Calculated properties

| compound | space group | system | functional | remark | result |
|---|---|---|---|---|---|
| W3In | P4/mmm, No. 123 | - | r²SCAN+SOC | doubtful | ⟨vF⟩ 3.891 10⁵ m/s |
| BiTe (bismuth monotelluride) | Fm-3m, No. 225 | - | rSCAN | - | ⟨vF⟩ 11.95 10⁵ m/s |
| HfN | P63/mmc | started as P63/mmc | r2SCAN meta-GGA | doubtful | ⟨vF⟩ 5.092 10⁵ m/s |
| YSb (yttrium antimonide) | Pm-3m, No. 221 | on the lattice of LaSb | LAK | doubtful | ⟨vF⟩ 3.729 10⁵ m/s |
| AsS (arsenic monosulfide) | P63/mmc, No. 194 | at 4.5 GPa | rev-vdW-DF2 | doubtful | ⟨vF⟩ 8.999 10⁵ m/s |
| B19 WIr | Pmma | +2.4% uniaxial strain along [001] | GGA-PBEsol | doubtful | ⟨vF⟩ 5.229 10⁵ m/s |
| Ta2MnIn | P4/mmm, No. 123 | - | DFT-LDA | doubtful | ⟨vF⟩ 3.560 10⁵ m/s |
| Pd2CuIn | P4/mmm, No. 123 | +1% biaxial strain in the (110) plane | TM | doubtful | ⟨vF⟩ 5.960 10⁵ m/s |
| In2BiS | R-3m | - | HSEsol | doubtful | ⟨vF⟩ 9.937 10⁵ m/s |
| TaMoW2 | Fm-3m, No. 225 | - | SCAN | doubtful | ⟨vF⟩ 8.123 10⁵ m/s |
| InBi (indium bismuthide) | P4/mmm, No. 123 | at 1 GPa | TASK | doubtful | ⟨vF⟩ 9.597 10⁵ m/s |
| L12 VRh3 | - | -0.8% biaxial strain in the (001) plane | DFT-LDA | - | ⟨vF⟩ 4.824 10⁵ m/s |
| MnTe (manganese telluride) | P4/nmm, No. 129 | - | DFT-LDA | not the ground state; doubtful | ⟨vF⟩ 2.502 10⁵ m/s |
| HgTe (mercury telluride) | P63/mmc, No. 194 | at 1 GPa | optB86b-vdW | doubtful | ⟨vF⟩ 3.376 10⁵ m/s |
| WC-type zirconium monotelluride | - | +3% uniaxial strain along [1-100] | WC | - | ⟨vF⟩ 2.602 10⁵ m/s; E_strain 5.941 meV atom⁻¹; σ_uniaxial (tensile > 0) 2.795 GPa |
| PtCu3 | Pm-3m, No. 221 | - | rVV10 | doubtful | ⟨vF⟩ 5.054 10⁵ m/s |
| LiTaPt2 | P4/mmm, No. 123 | - | HSE06 hybrid DFT | doubtful | ⟨vF⟩ 8.667 10⁵ m/s |
| ZrIr2Co | P4/mmm, No. 123 | -1.2% biaxial strain in the (100) plane | WC | - | ⟨vF⟩ 3.873 10⁵ m/s |
| Ti3Sn | Pm-3m, No. 221 | -0.8% biaxial strain in the (001) plane | GGA-PBEsol | doubtful | ⟨vF⟩ 1.914 10⁵ m/s |
| simple cubic silicon | - | - | r2SCAN meta-GGA | doubtful | ⟨vF⟩ 13.52 10⁵ m/s |
| BaAu2 | P6/mmm, No. 191 | - | GGA-PBEsol | doubtful | ⟨vF⟩ 7.015 10⁵ m/s |
| HfAuCuIn | F-43m, No. 216 | on the lattice of HfPdCuIn | MS2 | doubtful | ⟨vF⟩ 7.187 10⁵ m/s |
| Sn3Ga | Pm-3m, No. 221 | on the lattice of Cu3Ga | HISS | doubtful | ⟨vF⟩ 15.81 10⁵ m/s |
| AuCu3-type uranium trialuminide | - | +2.25% uniaxial strain along [001], other dimensions held | r2SCAN meta-GGA | not the ground state; doubtful | ⟨vF⟩ 4.017 10⁵ m/s |